Computed values

| Crystal | Space group | Functional | Mean distance d_avg of the 2 nearest atoms from the Te site [Å] |
|---|---|---|---|
| MoTeC2Se2 | P2/m | DFT-LDA | 2.070 |